Simulation summary

[GGA-PBE] MoRuGe2 [P2_1, No. 4], (100) slab, 9.8 Å film (remark: doubtful: it includes the strain energy of another functional's geometry): surface energy = 1.97 J/m^2
[DFT-LDA] LiFeSSe [P3m1, No. 156], (11-20) slab, 5.3 Å film (remark: doubtful): surface energy = 0.40 J/m^2